Computed values

NbB2 in P6/mmm, Au migration by the interstitial mechanism / r2SCAN / magnetic moment of the gold atom in the minimum-energy configuration: 0 μB / ΔV_rel (ground state): 27.5 Å3 / closest Au-B contact in the lowest-energy structure: 2.05 Å / closest Au-Nb contact in the lowest-energy structure: 2.63 Å
V2AlC in P63/mmc, interstitial Au / r2SCAN / Au site moment, m(Au): 0 μB / Ω_rel: 21.0 Å3 / minimum Au-Al distance: 2.24 Å / minimum Au-V distance: 2.74 Å